Calculated properties

We ran r²SCAN on SrIrGe [P63/mmc, no. 194] and found that its field gradient Vzz (Ir) is 13.3 ×10²¹ V/m² and its field gradient's asymmetry (Ir) is 0.00.
When bcc metallic lithium is calculated with optB86b-vdW, the elastic constant C33 is 14.5 GPa.
We ran r2SCAN with HSE06 band edges on the Al_Ti defect in double perovskite lanthanum magnesium titanate (optimal growth conditions for forming the defect) and found that its formation energy with Fermi level at valence band top (charge 0) is 1.41 eV.
We ran r²SCAN on Sc4RuIr2Sn [R-3m, no. 166] and found that its quadrupole coupling size (Ir) is 35.6 MHz and its highest NQR line (Ir) is 17.8 MHz.